Formula  Space group  System  Theory  Remark  Result
amorphous In2O3  -  O atom (bonded to 4 In; to 3 In without the defect; 3.34 Å from the defect) at an O vacancy holding two H (charge 0; as two H on metals; the missing O was bonded to 3 In; nearest metals In at 2.2 Å, In at 2.3 Å, In at 2.4 Å, In at 3.2 Å and In at 3.2 Å)  HSE06 on r2SCAN geometries  such values missed their lab check; a learned potential made the glass  C_Q(¹⁷O) 2.60 MHz
a Ge dangling bond (backed by two Si and one Ge) near the interface of SiO2 on relaxed Si0.25Ge0.75(001)  -  0.9 Å into the Si0.25Ge0.75 from interface 1, total charge 0, reaction: Ge• + HCl → Ge-Cl + H  HISS  one path at one site in one model; not checked against measurements  ΔE_rxn (separated reactants → separated products) 1.02 eV
monoclinic ZrO2  P21/c  Cl on O's site next to Ta on Zr's site, charge 0, spin 1, on the O site with 3 Zr at a mean 2.09 Å, about C1 symmetry  PBEsol on HSE06 geometries  -  total net spin on chlorine atoms 0.06 electrons; total net spin on oxygen atoms 0.54 electrons; total net spin on tantalum atoms 0.97 electrons; total net spin on zirconium atoms 0.43 electrons
a shorted capacitor of polar (Pca21) Hf0.5Zr0.5O2 (001) between O-ended IrO2(100) electrodes  -  8 cation planes thick, ordered alloy, rutile IrO2 strained to fit the film, abrupt single-domain model, polarization counted from cubic fluorite, with 1 O added for each outermost cation at its top interface, polarized toward the top interface, at the interface that the polarization points toward  r2SCAN+rVV10  not checked against measurements; the film reconstructed here  surface density of contacts between the film's Zr and the electrode's O 1.3 per nm²; closest Zr(film)···O(electrode) contact 2.25 Å; average Zr(film)–O(electrode) contact distance 2.25 Å; surface density of contacts between the film's Zr and the electrode's Ir 6.3 per nm²; closest Zr(film)···Ir(electrode) contact 3.24 Å; average Zr(film)–Ir(electrode) contact distance 3.54 Å
4H-carborundum  P63mc, No. 186  Si-site vanadium next to H at an interstitial site, 4H polytype, charge 0, spin 1, on the quasi-cubic site of Si, about Cs symmetry, nucleus: C with 3 Si at 1.84 to 1.85 Å and 1 V at 2.00 Å, 2.0 Å from the atom with the most spin  PBEsol on HSE06 geometries  -  isotropic ¹³C hyperfine coupling constant -9.02 MHz; dipolar part of the ¹³C hyperfine interaction, (A∥ − A_iso)/2 1.56 MHz; atomic spin population (Voronoi partitioning) 0.013 electrons
Si40C44H60 model of a-SiC:H at 42 at% H  -  reaction Si-H + H2S → Si-SH + H2 of one molecule with one Si-H bond, one 1.49 Å bond chosen for a low-energy final state, first coordination shell 1 H + 3 C around the attacked Si and 1 Si around the leaving H  rev-vdW-DF2 on r2SCAN+rVV10 geometries  not checked against measurements; the glass is a bond-switching model  energy of the unreacted molecule adjacent to the bond vs. the isolated molecule and guest-free glass 0.70 eV
Ga2O3 (amorphous)  -  O atom (bonded to 3 Ga; 3.46 Å from the defect) (the lower in coupling of 2 such) at interstitial H (charge +1; as a hydroxyl; nearest metals Ga at 2.3 Å, Ga at 2.3 Å, Ga at 2.5 Å, Ga at 2.5 Å and Ga at 3.1 Å)  r2SCAN  such values missed their lab check; a learned potential made the glass  C_Q(¹⁷O) 6.34 MHz; asymmetry parameter of the nuclear quadrupole interaction 0.23
In2O3 (Ia-3) with I on 4.17% of the O sites (1.9×10²¹ cm⁻³)  -  periodic array of neutral dopants, at the undoped r2SCAN lattice, no spin-orbit coupling  HSE06 on r2SCAN geometries  not checked against measurements  Fermi level position above the CBM (pristine host, same electron density, compensating jellium) 1.774 eV
SiO2(101) (α-cristobalite, single SiOH: 4.9 nm⁻²)  -  Ir atom (in C6H8Ir; bonded to 4 C, and to O of the surface) of the adsorbed product of the step O-H* + Ir(MeCp)(chd) → O-Ir(chd)* + MeCpH (chd = 1,3-cyclohexadiene), areal coverage of 0.61 per square nanometer  PBEsol ΔSCF on r2SCAN+rVV10 geometries  its lab check passed, but had no case like this; its calibration, in a metal, may not carry over; the product may have lower forms; less sure for a transition metal in a compound  Ir 4f7/2 core ionization energy (relative to the vacuum level of the surface with no adsorbate, calibrated using one experimental peak) 67.04 eV
a-In-Zn-O (cation ratio In:Zn = 1:5)  -  Zn atom (bonded to 4 O; 3.69 Å from the defect) at interstitial H (charge -1; as a hydroxyl; nearest metals Zn at 2.4 Å, Zn at 2.4 Å, Zn at 2.6 Å, Zn at 2.8 Å and In at 2.9 Å)  LAK on r2SCAN geometries  such values missed their lab check; a learned potential made the glass; it may ionize in a larger cell; metals trap two of the electrons, and in HSE06 such forms are almost never as stable as charge +1; the sign means little, as η is near 1  zinc-67 quadrupolar coupling C_Q -18.4 MHz
diamond cubic elemental silicon  -  Cu at an interstitial site, charge state q = 0, spin S = 1/2, defect density 1×10²⁰ cm⁻³  PBEsol (partly with r2SCAN force constants) + T-matrix and Boltzmann transport  the same calculation in r2SCAN missed its lab check; leaves out scattering by the defect's spin or reorientation; sensitive to a small gap between the defect's levels  LTC at room temperature with the defect modelled as massless and altering only the interatomic force constants 95.5 W/(m·K)
(CH3)3CNH2* → CH3C(CH2)(CH3)NH2* + H* on ethylbenzene-precovered Ru(0001) (1.3 molecules/nm²)  -  1.59 nm² cell, PhEt: ethylbenzene  RPBE//rev-vdW-DF2  -  intrinsic activation energy of the surface step, from the adsorbed reactant 1.15 eV
V_N + 2H defect close to the Al2O3/GaN(0001) interface  -  1.5 Å deep in GaN, interface 1, Ga-face (0001) GaN/Al2O3  HSE06  one site in one model; an unsure charge correction; not checked against measurements  E_bind(2 H) referenced to free atoms, positive for binding, q = -3 for both initial and final states 4.77 eV
gas-phase proton-transfer reaction Ga(C2H5)2(OH) + H2O → Ga(C2H5)(OH)2 + C2H6  -  -  PBE0-D3(BJ)//ωB97X-D3(BJ)  -  ΔH_rxn at 298 K -78.6 kJ/mol
(H2)_i in a-GaZnO (Ga:Zn = 1:5)  -  sites beside voids, averaged  DD-PBE0 + transition-state theory with r2SCAN prefactors  a learned potential made the glass; not checked against measurements  lg of the lowest-barrier H2 hop rate in s⁻¹ at 100 °C and charge 0 0.3; lg of the lowest-barrier H2 hop rate in s⁻¹ at 250 °C and charge 0 3.7; lg of the lowest-barrier H2 hop rate in s⁻¹ at 400 °C and charge 0 5.5
layered hexagonal (held flat) GaN with P on 2.08% of the anion sites  -  stress-free, Ga48PN47 cell  r2SCAN+rVV10  not checked against measurements  energy relative to the wurtzite-type (B4) structure 493.3 meV per formula unit